DFT results

formula, symmetry, method, remark, computed band gap [eV]
Ba5OS4, I4, hybrid DFT (HSE06), -, 3.2
Fe2NdSi2, I4/mmm, DFT (r2SCAN), 4f levels left out, 0.0